1. (010) PtNiGeSi surface in Pmc2_1, 11.8 Å thick film: PW91 DOS within ~0.2 eV of E_F 0.487 states/eV per atom
2. 6R-TaS2, freestanding sheet, 1L: rev-vdW-DF2 DOS within ~0.2 eV of E_F 0.754 states/eV per atom
3. 2H-NbS2, freestanding sheet, 3-layer: DFT-LDA DOS within ~0.2 eV of E_F 0.856 states/eV per atom
4. (110) α-WB surface in I4_1/amd, 6.7 Å thick film: DFT (PBE) DOS within ~0.2 eV of E_F 0.482 states/eV per atom
5. TiGa3 in Pm-3m: DFT-LDA DOS within ~0.2 eV of E_F 0.566 states/eV per atom, Fermi-surface average of v_F 5.567 10⁵ m/s
6. IrAl3 in P63/mmc, (11-20) surface, 8.6 Å film: DFT-LDA DOS within ~0.2 eV of E_F 0.282 states/eV per atom
7. Cr, (001)-oriented film, thickness ~10 Å, Co replacing the outermost Cr atoms: DFT-LDA DOS within ~0.2 eV of E_F 1.148 states/eV per atom, spin polarisation in the vicinity of the Fermi level -1.36 %, largest local magnetic moment (spin contribution) 0.930 μB
8. (11-20) Pd2AuSn2 surface in P3m1, 8.9 Å thick film: WC (remark: doubtful) DOS within ~0.2 eV of E_F 0.427 states/eV per atom
9. (11-20) CoPt surface in R-3m, 5.3 Å thick film: r2SCAN meta-GGA DOS within ~0.2 eV of E_F 0.942 states/eV per atom, spin polarisation in the vicinity of the Fermi level -69.80 %, largest local magnetic moment (spin contribution) 2.173 μB
10. Cu2NiSn in Cmcm: DFT (PBE) DOS within ~0.2 eV of E_F 0.449 states/eV per atom
11. (11-20) PtSTe surface in P3m1, 7.7 Å thick film: r2SCAN meta-GGA DOS within ~0.2 eV of E_F 0.616 states/eV per atom
12. Zr3C2N in P-31m, (10-10) surface, 14.6 Å film: r2SCAN meta-GGA DOS within ~0.2 eV of E_F 0.358 states/eV per atom
13. Sc3Cd in P63/mmc, (0001) surface, 15.6 Å film: DFT (PBE) DOS within ~0.2 eV of E_F 1.709 states/eV per atom
14. NiSi, (001)-oriented film, slab thickness of about 11 Å: DFT-LDA DOS within ~0.2 eV of E_F 0.378 states/eV per atom
15. (010) HfTiN2 surface in Pmmn, 6.6 Å thick film: DFT (PBE) DOS within ~0.2 eV of E_F 0.340 states/eV per atom
16. (110) TiMoRe2 surface in Fm-3m, 4.4 Å thick film: DFT (PBEsol) (remark: doubtful) DOS within ~0.2 eV of E_F 0.929 states/eV per atom
17. Fe2Ni3, (100)-oriented film, thickness ≈ 7 Å, indexed as {211} in the underlying cubic cell, Pt substituted for the outermost Ni: DFT (PBE) DOS within ~0.2 eV of E_F 1.095 states/eV per atom, spin polarisation in the vicinity of the Fermi level -67.47 %, largest local magnetic moment (spin contribution) 2.911 μB
18. Si2CGe in R3m, (11-20) surface, 5.1 Å film: r2SCAN meta-GGA DOS within ~0.2 eV of E_F 0.301 states/eV per atom
19. (010) TaNbAsP surface in Imm2, 8.5 Å thick film: DFT (PBEsol) DOS within ~0.2 eV of E_F 0.739 states/eV per atom
20. InAu2Bi in P-6m2: r2SCAN meta-GGA DOS within ~0.2 eV of E_F 0.325 states/eV per atom, Fermi-surface average of v_F 10.80 10⁵ m/s
21. (001) Fe3Ni2 surface in Immm, 20.0 Å thick film: DFT (PBE) DOS within ~0.2 eV of E_F 0.896 states/eV per atom, spin polarisation in the vicinity of the Fermi level -57.70 %, largest local magnetic moment (spin contribution) 2.696 μB
22. (11-20) AuCoAs2 surface in P-3m1, 7.7 Å thick film: DFT (PBEsol) DOS within ~0.2 eV of E_F 0.662 states/eV per atom
23. (110) RhPt surface in P4/mmm, 9.6 Å thick film: DFT-LDA DOS within ~0.2 eV of E_F 1.875 states/eV per atom
24. Mo2CoS4 in C2/m: DFT (PBE) DOS within ~0.2 eV of E_F 0.514 states/eV per atom
25. (11-20) PtAu surface in R-3m, 8.4 Å thick film: DFT (PBEsol) DOS within ~0.2 eV of E_F 0.997 states/eV per atom
26. AuCd3 in Pm-3m: revPBE DOS within ~0.2 eV of E_F 0.285 states/eV per atom
27. (001) B1 InN surface, 14.0 Å thick film: DFT (PBE) (remark: doubtful) DOS within ~0.2 eV of E_F 0.049 states/eV per atom
28. Mg3Sn, (0001)-oriented film, slab thickness of about 10 Å: DFT-LDA (remark: doubtful) DOS within ~0.2 eV of E_F 0.360 states/eV per atom
29. (100) Zr2N surface in P4_2/mnm, 5.4 Å thick film: DFT (PBEsol) DOS within ~0.2 eV of E_F 1.297 states/eV per atom
30. (100) CoNiSi4 surface in C2/m, 18.7 Å thick film: DFT-LDA DOS within ~0.2 eV of E_F 0.215 states/eV per atom
31. (100) TiSi surface in Cmmm, 3.6 Å thick film: RPBE DOS within ~0.2 eV of E_F 1.120 states/eV per atom
32. PdTeSe in C2/m, (010) surface, 4.0 Å film: RPBE DOS within ~0.2 eV of E_F 0.618 states/eV per atom